Computed values

HfTiSi2O8 (I-4m2), on the lattice of HfSnSi2O8 | HSE06 | theoretical minimum direct band gap 4.084 eV
SnGeSSe (Pm) | rev-vdW-DF2 | theoretical minimum direct band gap 0.941 eV
wurtzite AlSb (P63mc), -1.5% uniaxial strain along [0001] | r2SCAN | theoretical minimum direct band gap 1.262 eV [measured: unstrained AlSb (zincblende, F-43m): smallest direct gap 2.4 eV]
BaSc2HfO6 (P4/mmm) | r2SCAN | theoretical minimum direct band gap 1.983 eV
Si$_3$Ge$_5$ (P$\bar{4}$3m, no. 215), (001) in-plane biaxial strain of +1% | GW (G0W0 from PBE) | theoretical minimum direct band gap 0.884 eV
YSc$_2$GaN$_4$ (I4/mmm, no. 139) | HSE06 | theoretical minimum direct band gap 1.584 eV
CuAu-ordered Ga$_2$SbAs (P$\bar{4}$m2, no. 115), (100) in-plane biaxial strain of +1.5% | B3LYP (remark: doubtful: the run may have ended in a false, metastable or unconverged electronic or spin state) | theoretical minimum direct band gap 0.285 eV [measured: unstrained GaAs0.5Sb0.5 (alloy, F-43m): band gap 0.81 eV]
zincblende gallium monophosphide (F$\bar{4}$3m, no. 216), (110) in-plane biaxial strain of -1% | PBEsol0 | theoretical minimum direct band gap 3.428 eV [measured: unstrained GaP (F-43m): smallest direct gap 2.78 eV (298 K, at zone centre)]
4H-zinc(II) sulfide (P6$_3$mc, no. 186), (0001) in-plane biaxial strain of -2.25% | rSCAN | theoretical minimum direct band gap 2.773 eV [measured: unstrained ZnS (4H, P63mc): band gap 3.85 eV]
Ga$_2$AlAs$_3$ (Imm2, no. 44), uniaxial strain ∥ [010]: +1% | PBE+D4 | theoretical minimum direct band gap 0.902 eV
InGa$_2$AlO$_6$ (Cm, no. 8) | PBE0@PBE | theoretical minimum direct band gap 4.555 eV
Mo2S3Se (P3m1), -1.5% uniaxial strain along [1-100] | rev-vdW-DF2 | theoretical minimum direct band gap 1.306 eV